Simulation summary

## SiO2 on pseudomorphic Si0.5Ge0.5(001) with the in-plane lattice constant of Si, Si dangling bond (backed by two Si and one Ge, a model of the Pb1 centre) near the interface, 1.0 Å into the Si0.5Ge0.5 from interface 1, total charge 0, reaction: Si• + H2O → Si-OH + H
RPBE results
remark: one path at one site in one model; the released atom ends up bonded, not free; an end point may not be fully relaxed; not checked against measurements
EIS − E(DB⁰) − E(H2O, gas): 0.17 eV
transition-state energy relative to the isolated neutral dangling bond and gas-phase H2O: 2.04 eV

## ordinary Si-O bond near the interface of HfSiO4 with Si(001), 0.1 Å into the Si from interface 1, the upper (001) face of Si against HfSiO4, total charge 0, reaction: Si-O + HF → Si-F + H-O
r²SCAN results
remark: one path at one site in one model; the end is hardly a minimum; not checked against measurements
reverse barrier: 0.00 eV
ΔE_rxn: 1.62 eV

## an intermediate of the gas-phase protolysis Pt(CH2CHCH2)2 + HI → Pt(CH2CHCH2)I + CH3CHCH2, singlet, whose only reacting bonds are the old Pt-C and the new Pt-I
ωB97X-D3(BJ) results
H–C distance (bond formed in the reaction): 2.53 angstrom
Mayer bond index of the H-C bond that the reaction creates: 0.05

## a-GaZnO (Ga:Zn = 1:5), O atom (bonded to 3 Zn; to 4 Zn without the defect; 3.16 Å from the defect) at interstitial H (charge -1; as a hydroxyl; nearest metals Zn at 2.4 Å, Zn at 2.5 Å, Zn at 2.5 Å, Zn at 2.6 Å and Ga at 2.8 Å)
LAK on r2SCAN geometries results
remark: such values missed their lab check; a learned potential made the glass; metals trap two of the electrons, and in HSE06 such forms are almost never as stable as charge +1; includes a lasting rearrangement of the glass
C_Q(¹⁷O): 3.26 MHz

## polar orthorhombic (Pca21) HfO2 with Al on 6.25% of the cation sites and W on 3.12% of the cation sites, stress-free, one quasi-random Hf29Al2WO64 cell
r²SCAN results
tr(ε^S)/3 (static, relative): 24.5
long-axis (a) static dielectric constant, strain-clamped: 19.4
ε22(0), electronic plus ionic, at fixed strain: 27.0
εcc(0) at fixed strain, c being the polar axis: 27.0

## o-hafnium dioxide (Pca21), F–vacancy defect pair (FO–VO), charge 0, spin 1/2, on the O site with 3 Hf at a mean 2.10 Å and the O site with 4 Hf at a mean 2.18 Å, about C1 symmetry, nucleus: Hf with 6 O at 2.06 to 2.22 Å, 3.25 Å from the atom with the most spin
r2SCAN on HSE06 geometries results
remark: hardly checked against measurements for such a metal; the electron may be partly the host's own; the orbital term is left out, and may be large; the isotropic part lacks core polarization
A_iso(¹⁷⁷Hf): -11.1 MHz
¹⁷⁷Hf anisotropic hyperfine parameter b (A∥ = a + 2b): 5.26 MHz

## formation of IrH2I(CO)3 from IrH(CO)3 and HI by gas-phase oxidative addition
ωB97M-V//ωB97X-D3(BJ) results
Eckart tunneling correction factor for the highest transition state at 100 °C: 1
Eckart tunneling correction factor for the highest transition state at 200 °C: 1
Eckart tunneling correction factor for the highest transition state at 300 °C: 1
Eckart tunneling correction factor for the highest transition state at 400 °C: 1

## bond scission step RhCl3* → RhCl2* + Cl* on the Al/Rh-terminated (110) facet of RhAl at an initial coverage of 11.9 H* per nm², 1.01 nm² cell
harmonic transition-state theory on r2SCAN+rVV10//rev-vdW-DF2 results
remark: the same calculation in rev-vdW-DF2 missed its lab check on clean surfaces' barriers; any barrier to entering the layer is left out; may be too fast, as any rise to the separated fragments isn't counted
common logarithm of the reaction probability per surface collision from the gas phase at 300 °C, layer blocking not included: 0.0

## ZnO(10-10) (wurtzite, clean surface), C atom (in C9H17N2Zr; bonded to 3 H and N; one of 4 alike) of the adsorbed product of the step ZrCp(NMe2)3 → Zr(C5H5)(NMe2)2* + NMe2*, coverage 0.75 per nm²
HSE06 ΔSCF on r2SCAN+rVV10 geometries results
remark: not checked against measurements; the product may have lower forms
ΔBE(C 1s) relative to C bound to 3 H and N in CpZr(NMe2)3 vapor: -0.06 eV

## Langmuir–Hinshelwood step N2H4* + I* → NH2NH* + HI* on the (110) surface of Mo precovered with 5.3 I per nm², 1.12 nm² cell
harmonic transition-state theory on rev-vdW-DF2 results
remark: this method missed its lab check on clean surfaces' barriers; the barrier may be too high, as the path starts above the reactants' lowest state
log10 of the reverse rate constant in s⁻¹ at 300 °C, per site at unit coverages: 4.9

## zinc-blende gallium monoarsenide (F-43m), interstitial N atom (N_i), net spin 0 μB at charge +1 and 1 μB at charge 0, in a metastable form at charge +1
DD-r2SCAN results
remark: one charge would lose its carrier to a band; such barriers missed their lab check, and real ones can be far lower
Eb,p (classical, CC diagram, q = 0 before capture): 0.03 eV
nonradiative hole capture barrier in the Marcus approximation, charge state 0 before capture: 0.03 eV

## O interstitial near the Al2SiO5/GaN(0001) interface, 1.3 Å into the amorphous Al2SiO5 from interface 2, the N face, (000-1), of GaN against Al2SiO5, bonded to 2 Al + 1 Si at charge +2, bonded to 3 Al at charge -2
HSE06 results
remark: one site in one model; shallow levels aren't counted; includes a wider rearrangement of the stack; the defect moves or rebonds away from this site; its depth differs with its charge
equilibrium trap charge state with the Fermi level at Ev of GaN: 1 e
favored charge state under n-type-limit conditions, EF = EC of GaN: -2 e

## cyclo[C(CH3)(SiI)CHCHCHCH]* on Sc/Si-terminated ScSi (010) (cell axes c < a < b)
rev-vdW-DF2 results
remark: some starts fell apart, so it may be short-lived
minimum Si-Si bond length between adsorbate and surface: 2.57 angstrom
shortest Si–Sc bond length between adsorbate and surface: 2.58 angstrom
shortest I–Sc bond length between adsorbate and surface: 2.90 angstrom
shortest C–Sc bond length between adsorbate and surface: 2.15 angstrom
shortest H–Sc bond length between adsorbate and surface: 1.97 angstrom
r_max(C–C), adsorbate-internal bonds: 1.55 angstrom

## GaP (F-43m), interstitial H at the Ga core of the Lomer edge dislocation, Burgers vector 1/2⟨110⟩, line along ⟨110⟩, glide plane (001), core structure: 5/7 ring, one defect per 15.4 Å of line
dielectric-dependent r2SCAN hybrid on r2SCAN geometries results
remark: the same calculation in r2SCAN missed its lab check in Si; includes the potential of a charged line, which depends on the cell; the crystal between the cell's cores is strongly sheared
segregation energy to the dislocation for charge state +1, sign chosen so that positive means attraction: 1.74 eV

## VN (P-6m2), dissolved Li, rich limits set by the pure elements or spontaneous vacancies, ignoring other compounds
RPBE on r2SCAN geometries results
remark: the same calculation in r2SCAN missed its lab check; this route is in doubt
activation energy for V-vacancy-mediated diffusion at equilibrium under V-rich conditions, referenced to the most stable site: 5.68 eV
equilibrium activation energy for diffusion by the V vacancy mechanism, relative to its most stable site (N-rich limit): 3.74 eV

## 4H-carborundum, Be–Cl defect pair (BeSi–ClC), on the hexagonal site of C and the quasi-cubic site of Si, net spin 1 μB at charge 0 and 0 μB at charge -1
DD-r2SCAN results
remark: depends on the cell's size
ΔQ (0/-1): 1.02 amu^½ Å
maximum displacement of any atom between the q = 0 and q = -1 geometries: 0.13 angstrom

## non-crystalline SiO2 of normal mass density from a bond-switching simulation, one Cl2 molecule, at one cell's bottleneck, in a ring of 7 Si and 7 O atoms, centred 2.54 Å from the nearest atom of the undisturbed glass, closest contact Cl to O 2.61 Å, at the transition state
r2SCAN+rVV10 results
remark: the glass is a bond-switching model
harmonic vibrational frequency of the guest's highest mode with the glass atoms frozen: 560 cm⁻¹
2nd highest harmonic eigenfrequency of the guest with the glass immobilised: 230 cm⁻¹
3rd highest harmonic vibrational wavenumber of the guest in the rigid glass: 200 cm⁻¹
4th highest harmonic normal-mode frequency of the gas species with the glass network fixed: 170 cm⁻¹
5th highest harmonic normal-mode frequency of the gas species with the glass network fixed: 120 cm⁻¹

## a-InGaZnO (In:Ga:Zn = 1:3:2), O atom (bonded to 2 Ga and 1 Zn; 3.91 Å from the defect) at interstitial H (charge -1; as a hydroxyl; nearest metals Ga at 2.5 Å, Zn at 2.5 Å, Zn at 2.6 Å, Ga at 2.7 Å and In at 2.9 Å)
r²SCAN results
remark: such values missed their lab check; a learned potential made the glass; metals trap two of the electrons, and in HSE06 such forms are almost never as stable as charge +1; includes a lasting rearrangement of the glass
C_Q(¹⁷O): 4.54 MHz
asymmetry parameter η of the electric field gradient tensor: 0.41

## polar orthorhombic (Pca21) HfO2 with Sr on 6.25% of the cation sites and compensating vacancies on 3.12% of the O sites, (001) film at 0% biaxial strain, one quasi-random Hf30Sr2O62 cell, uniform polarization reversal through the tetragonal structure
r2SCAN+rVV10 results
remark: the tetragonal structure is distorted
transition-state cell volume normalised by the number of cation sites: 33.67 Å^3
calculated bandgap (at the transition state): 4.31 eV

## rutile GeO2 (P42/mnm), Zn migration by the interstitial mechanism, path: the lowest for long-range travel along one line, charge +2
HSE06 results
remark: not checked against measurements
minimum eigenvalue of ΔPij = Pij(saddle) − ⟨Pij(ground state)⟩, averaged over orientations, P being the elastic dipole tensor (positive for expansion): 0.3 eV
ΔP2 (ΔP1 ≤ ΔP2 ≤ ΔP3), principal values of the saddle-point elastic dipole minus the orientation-averaged ground-state dipole, positive = expansive: 0.3 eV
ΔP_max, largest principal elastic dipole of the transition state after subtracting the orientation-averaged ground-state dipole (positive for dilatation of the crystal): 0.7 eV

## reaction Zr(CH3O)(MeCp)2(CH3)* → Zr(MeCp)2(CH3)* + CH3O* on Al-terminated D023-ZrAl3(110)
RPBE//rev-vdW-DF2 results
remark: this method puts whole depositions too far uphill
reaction energy for separately adsorbed reactants and products: -0.53 eV

## zinc blende GaN co-doped with 12.5% Be and 12.5% Hf on the cation sites, stress-free, one quasi-random Ga36Be6Hf6N48 cell
r2SCAN+rVV10 results
Ga effective coordination number: 4.0
mean bond distance of Ga to its bonded neighbours: 1.948 angstrom
Hf effective coordination number: 4.0
mean bond distance of Hf to its bonded neighbours: 2.033 angstrom
Be effective coordination number: 3.9
mean bond distance of Be to its bonded neighbours: 1.819 angstrom

## gaseous RhCp(N2), name: (cyclopentadienyl)(dinitrogen)rhodium
G0W0@ωB97X-D3(BJ)//ωB97X-D3(BJ) results
remark: not checked against measurements; a ground state's spin is unsure
binding energy of occupied level 19, counted from the highest, with levels of like energy grouped: 22.4 eV
binding energy of occupied level 20, counted from the highest, with levels of like energy grouped: 26.8 eV
binding energy of occupied level 21, counted from the highest, with levels of like energy grouped: 34.5 eV

## clean AlN(10-10), O atom (in C12H10Co2O6; bonded to C; 4.1 Å above the adsorbate-free surface's top heavy atom) of reacted dicobalt hexacarbonyl tert-butylacetylene (rearranged), coverage 0.59 per nm²
r2SCAN on r2SCAN+rVV10 geometries results
remark: other products may be lower
O Bader charge (ground state): -1.14 e

## Al(111) (clean), band of the Mo-F stretch of F bonded to Al and Mo (the 2nd highest in wavenumber of 3 such; one mode per cell) at the reacting site after the step MoF6 → MoF5* + F*, 1.1 nm² cell
r2SCAN+rVV10 results
remark: the product may have lower forms
mean bond distance of the stretching bonds: 2.109 angstrom
Cartesian IFC between the bonded atoms in the bond direction: 6.9 eV/Å²

## a-GaZnO (Ga:Zn = 5:1), O atom (of those within 4 Å) whose 1s level changes most at an O vacancy (charge +2)
r2SCAN ΔSCF results
remark: not checked against measurements; a learned potential made the glass; some sites include a lasting rearrangement of the glass
1σ spread of the O 1s core-level binding-energy shift over 35 sites: 0.48 eV

## pristine (0001) facet of β-phase Si3N4, surface Si atom (bonded to 3 N, and to C of the adsorbate; 0.1 Å below the adsorbate-free surface's top heavy atom) beside reacted C2H6 (split into C2H5 (on Si) and H (on N)), coverage 0.67 per nm²
r2SCAN ΔSCF on r2SCAN+rVV10 geometries results
remark: its lab check passed, but had no case like this; the surface is metastable, as it has a lower form; other products may be lower
EB(Si 2p3/2) (adsorbate-free surface E_vac = 0, calibrated to one experimental line): 105.90 eV
Si 2p3/2 relative binding energy (substrate line set to zero): -0.90 eV
Si 2p3/2 XPS shift due to initial-state effects, measured from the substrate's own peak: -0.93 eV
final-state relaxation term in BE(Si 2p3/2) − BE(substrate Si 2p3/2): 0.03 eV

## bixbyite In2O3 (Ia-3), C on O's site next to Sn on In's site, charge 0, C1 symmetry, local vibrational mode: the only one
PBEsol at r2SCAN's lattice results
remark: its lab check passed, but had no case like this
harmonic vibrational frequency: 713 cm⁻¹

## amorphous InGaZnO4, In atom (with a share of the trapped electrons; neighbours O at 2.16, 2.17, 2.22, 2.26 and 2.30 Å; nearest metal In at 3.03 Å; 1.9 Å from the defect) at an O vacancy with one H 2.4 Å away (charge -1; as H on metal; the missing O was bonded to 3 In and 1 Ga; the metals nearest to the vacant site are Ga at 1.4 Å, In at 1.9 Å, In at 2.1 Å, In at 2.5 Å and Ga at 3.4 Å)
r²SCAN results
remark: such values missed their lab check, which had only other elements; a learned potential made the glass; it may ionize in a larger cell; metals trap two of the electrons, and in HSE06 such forms are almost never as stable as charge +1; the sign means little, as η is near 1
quadrupole coupling constant C_Q of ¹¹⁵In: -79 MHz
asymmetry parameter η of the electric field gradient tensor: 0.95

## hafnium zirconate (Pc), interstitial N atom (N_i), net spin 0 μB at charge +3 and 1 μB at charge +2, in a metastable form at charge +2
DD-r2SCAN results
remark: such values missed their lab check
vertical emission energy for radiative electron capture at charge state +3: 0.49 eV

## Si2N2O (Cmc21), Sc on Si's site, charge +1, spin 1, about C1 symmetry, nucleus: Si with 1 O at 1.61 Å and 3 N at 1.71 to 1.75 Å, 1.75 Å from the atom with the most spin
DD-PBE0 on HSE06 geometries results
remark: the isotropic part lacks core polarization
²⁹Si Fermi contact term: 14.5 MHz
axial spin-dipolar term b of the ²⁹Si A-tensor (A∥ = a_iso + 2b): -0.20 MHz

## additional O atom in a-Ni60Nb40, mean over cells, without zero-point energy
PBEsol on rescaled r2SCAN geometries results
remark: not checked against measurements; an unconverged hop may be higher; for H in metallic glasses such barriers are mostly above the measured ones; a learned potential made the glass
activation energy of permeability (per atom, from triplet-state O2 gas): -1.83 eV